Calculated properties

* Al3NPSb (space group Cm), (010) surface, 7.3 Å film: r2SCAN avg. NN distance rNN 2.068 Å, film thickness measured between the outermost atomic centers 6.853 Å, minimum atomic pair distance r_min 1.796 Å
* NbWS4 (space group Cm), sheet, 1 layer: PBE+D3(BJ) avg. NN distance rNN 2.422 Å, vertical distance between the top and bottom atoms 3.160 Å, unit-cell parameter a 3.241 Å, unit-cell edge length b 5.626 Å